Computed values

formula  space group  theory  remark  surface energy γ [J/m²]
MoSe3TeW(10-13)  P3m1  r2SCAN  may be polar  0.8
perovskite-type O3RbTa(210)  -  r2SCAN  -  0.9